| compound | space group | system | method | result |
|---|---|---|---|---|
| LaAgAs | P63/mmc, #194 | - | DFT-HSE06 | D(E) averaged from about 0.2 eV below to about 0.2 eV above E_F 0.755 states/eV per atom |
| BaLa | Cmmm, #65 | - | DFT-r2SCAN | D(E) averaged from about 0.2 eV below to about 0.2 eV above E_F 1.891 states/eV per atom; mean Fermi speed 2.410 10⁵ m/s; direction-averaged Drude plasma frequency 3.320 eV; orientationally averaged ρλ figure of merit 18.20 10⁻¹⁶ Ω m² |
| MgHf2C | P63/mmc | on the lattice of MgTi2C | DFT-r2SCAN | D(E) averaged from about 0.2 eV below to about 0.2 eV above E_F 0.687 states/eV per atom |
| Pd5Ge | C2/m, #12 | - | BLYP | D(E) averaged from about 0.2 eV below to about 0.2 eV above E_F 0.657 states/eV per atom |